DFT results

[GGA-PBEsol] barium silver gallium selenide (BaAg2GaSe4) (I-42m): N(E) within ~0.2 eV of E_F = 0.361 states/eV per atom